Computed values

We ran r²SCAN + spin-orbit coupling on Mo3Te2S4 (P3m1) (remark: The undoped crystal's own electrons and holes change the coefficient by 10 μV/K or more up to 10²⁰ per cm³ at 300 K, up to 10²¹ at 600 K and up to 10²¹ at 900 K, and the second set's often at heavier doping and lower temperature too. Those values, of which some even have their sign reversed, hang on the overlap, and on giving electrons and holes the same relaxation time. r2SCAN can close a real gap. HSE06 gives these bands no gap) and found that its intrinsic electrical conductivity divided by the relaxation time at 300 K is 14 ×10¹⁸ per Ω m s, its intrinsic electrical conductivity divided by the relaxation time at 600 K is 18 ×10¹⁸ per Ω m s and its intrinsic electrical conductivity divided by the relaxation time at 900 K is 21 ×10¹⁸ per Ω m s.
When CaIn2S4 (calcium indium sulfide) (Cccm) is calculated with r2SCAN, the F_vib(50 K) is 34 meV atom⁻¹, the F_vib(100 K) is 30 meV atom⁻¹, the F_vib(200 K) is 10 meV atom⁻¹, the F_vib(298 K) is -19 meV atom⁻¹, the F_vib(600 K) is -152 meV atom⁻¹ and the F_vib(1000 K) is -387 meV atom⁻¹.